First-principles data

HSE06 run on ordered Mg0.25Zn0.75S0.875Se0.125 (space group P3m1, No. 156), B substituting for Zn (site 3 of 6), sublattice concentration 1/18 finished: calculated widest gap near the Fermi level = 3.089 eV, calculated gap between filled and empty levels = 0.000 eV